DFT results

GGA-PBEsol predicts that random substitution of copper by ruthenium in CuAl$_2$ [I4/mcm] (c = 6.2/100 per lattice site, or 19% relative to Cu sites only) has an RMS atomic displacement from lattice sites of 0.07 Å and a maximum principal strain relative to the perfect crystal at equal volume, in any cell, ±2 percentage points of 0.5 %.
GGA-PBEsol predicts that random substitution of tungsten by arsenic in W [Im$\bar{3}$m] (concentration of 3.0 per 100 host sites) has an RMS atomic displacement from lattice sites of 0.02 Å and a maximum principal strain relative to the perfect crystal at equal volume, in any cell, ±2 percentage points of 0.1 %.